First-principles data

We ran phonons alone in r²SCAN, at 300 K on NaCd3 (Pm-3m, No. 221) and found that its r2SCAN electron mean free path at 300 K is 9.5 nm.
We ran r2SCAN meta-GGA on LaCoGeSi2 (I4mm, No. 107) and found that its bulk resistivity at room temperature is 34.4 μΩ·cm.
We ran r²SCAN+rVV10 on Na3PO3S (R3c, No. 161) and found that its net spin moment is 0.00 Bohr magnetons per atom.
When Ru2H (P-31m, No. 162) is calculated with r2SCAN meta-GGA, the ΔH_f is 0.11 eV per atom.
We ran r2SCAN meta-GGA on Mg3B10 (C2/m) and found that its ΔH_f is 0.04 eV per atom.
When TiMo3B4 (Amm2, No. 38) is calculated with DFT (PBEsol), the direction-averaged CLTE (PBEsol, full QHA, T = 300 K) is 5.4 10⁻⁶/K and the fraction of the positive thermal expansion canceled by negative-Grüneisen modes at 300 K (PBEsol) is 0.0 %.
When SrBrO2(ClO2) (Cm) is calculated with GW (G0W0 from r²SCAN), the theoretical E_gap is 4.30 eV.
When CaPbTi2O6 (Pmc21, No. 26) is calculated with r²SCAN+rVV10, the ΔH_f is -3.04 eV per atom.